Task: estimate the rev-vdW-DF2 result for H$_2$(ads) → 2 H(ads) on mixed-terminated (Al/Sc) Al$_3$Sc(111) (remark: DFT didn't follow the whole path).
Answer: d$_{TS}$(H–H) of the breaking bond 1.01 Å, magnitude of the TS imaginary frequency with the slab atoms held fixed 865 cm-1, net Bader charge of the adsorbate at the transition state -0.62 e and ZPVE correction to the forward barrier height -0.09 eV

Q: What does rev-vdW-DF2 give for the reaction H2* + F* → HF* + H* on Mo/Si-terminated tetragonal MoSi2(110)?
A: The d$_{TS}$(H–H) of the breaking bond is 1.16 Å, the length of the forming H-F bond in the transition state is 1.10 Å, the magnitude of the TS imaginary frequency with the slab atoms held fixed is 291 cm-1, the net Bader charge of the adsorbate at the transition state is -0.61 e and the ZPVE correction to the forward barrier height is -0.03 eV.

Q: What does rev-vdW-DF2 give for H$_2$(ads) → 2 H(ads) on mixed-terminated (Al/Ir) IrAl(110) (remark: it probably has a faster way to split; the saddle is mainly another motion than the bond's breaking)?
A: The d$_{TS}$(H–H) of the breaking bond is 0.77 Å, the magnitude of the TS imaginary frequency with the slab atoms held fixed is 368 cm-1, the net Bader charge of the adsorbate at the transition state is 0.00 e and the ZPVE correction to the forward barrier height is 0.00 eV.

Task: estimate the rev-vdW-DF2 result for the reaction H2* → 2 H* on Al-terminated θ-CuAl2(001) precovered with 15.7 Al per nm² (1.46 nm² surface supercell) (remark: the surface itself rearranges).
Answer: d$_{TS}$(H–H) of the breaking bond 1.16 Å, magnitude of the TS imaginary frequency with the slab atoms held fixed 1193 cm-1, net Bader charge of the adsorbate at the transition state -0.85 e and ZPVE correction to the forward barrier height -0.06 eV

Task: estimate the rev-vdW-DF2 result for the reaction H2* + Cl* → HCl* + H* on Rh(111) precovered with 6.0 I per nm² (1.01 nm² surface supercell) (remark: DFT didn't follow the whole path).
Answer: d$_{TS}$(H–H) of the breaking bond 0.76 Å, length of the forming H-Cl bond in the transition state 2.26 Å, magnitude of the TS imaginary frequency with the slab atoms held fixed 311 cm-1, net Bader charge of the adsorbate at the transition state -0.51 e and ZPVE correction to the forward barrier height 0.00 eV

Q: What does rev-vdW-DF2 give for the formation of 2 H* from surface-bound H$_2$ on the (10$\bar{1}$5) facet of Ru with C$_2$H$_5$ already adsorbed at an areal density of 5.9 nm⁻² (1.35 nm² surface supercell) (remark: the barrier may be too high, as the path starts above the reactants' lowest state; counts from the reactant's rearranged layer; the top may be too high, as its layer is in a higher form than the reactant's; the search may have missed a lower arrangement of the layer)?
A: The d$_{TS}$(H–H) of the breaking bond is 1.02 Å, the magnitude of the TS imaginary frequency with the slab atoms held fixed is 274 cm-1, the net Bader charge of the adsorbate at the transition state is -0.11 e and the ZPVE correction to the forward barrier height is -0.06 eV.

Task: estimate the rev-vdW-DF2 result for the reaction H2* → 2 H* on Si-terminated CoSi2(111) precovered with 8.1 Cl per nm² (1.12 nm² surface supercell) (remark: the surface itself rearranges; DFT didn't follow the whole path).
Answer: d$_{TS}$(H–H) of the breaking bond 0.77 Å, magnitude of the TS imaginary frequency with the slab atoms held fixed 247 cm-1, net Bader charge of the adsorbate at the transition state -0.01 e and ZPVE correction to the forward barrier height 0.05 eV

Task: estimate the rev-vdW-DF2 result for the reaction H2* + Br* → HBr* + H* on Si-terminated C49-TiSi2(021) (axes a < c < b).
Answer: d$_{TS}$(H–H) of the breaking bond 0.88 Å, length of the forming H-Br bond in the transition state 1.86 Å, magnitude of the TS imaginary frequency with the slab atoms held fixed 251 cm-1, net Bader charge of the adsorbate at the transition state -0.62 e and ZPVE correction to the forward barrier height 0.02 eV

Task: estimate the rev-vdW-DF2 result for the reaction H2* + Cl* → HCl* + H* on Si-terminated ZrSi2(021) (axes c < a < b).
Answer: d$_{TS}$(H–H) of the breaking bond 0.87 Å, length of the forming H-Cl bond in the transition state 1.77 Å, magnitude of the TS imaginary frequency with the slab atoms held fixed 231 cm-1, net Bader charge of the adsorbate at the transition state -0.69 e and ZPVE correction to the forward barrier height -0.07 eV

Q: What does rev-vdW-DF2 give for H$_2$_ad → 2 H_ad on Cu(111)?
A: The d$_{TS}$(H–H) of the breaking bond is 1.00 Å, the magnitude of the TS imaginary frequency with the slab atoms held fixed is 614 cm-1, the net Bader charge of the adsorbate at the transition state is -0.15 e and the ZPVE correction to the forward barrier height is -0.05 eV.

Task: estimate the rev-vdW-DF2 result for the H$_2$(a) → 2 H(a) step on a NiSi$_2$(111) slab with Si termination.
Answer: d$_{TS}$(H–H) of the breaking bond 1.08 Å, magnitude of the TS imaginary frequency with the slab atoms held fixed 1344 cm-1, net Bader charge of the adsorbate at the transition state -0.40 e and ZPVE correction to the forward barrier height -0.03 eV

Q: What does rev-vdW-DF2 give for the reaction H$_2$* + F* → HF* + H* on Al-terminated RuAl(100)?
A: The d$_{TS}$(H–H) of the breaking bond is 1.26 Å, the length of the forming H-F bond in the transition state is 1.06 Å, the magnitude of the TS imaginary frequency with the slab atoms held fixed is 102 cm-1, the net Bader charge of the adsorbate at the transition state is -0.92 e and the ZPVE correction to the forward barrier height is 0.06 eV.